Calculated properties

MACE-MPA-0 (machine-learned potential) predicts that SnZrPb2O6 in I4mm ((001) biaxial strain, ε = -0.5%) has an atomic volume of 15 Å^3/atom. PBE+U predicts that Ni2Cs2Ge2O7 in P-31m has a total magnetic moment per atom of 0.0 μB per atom.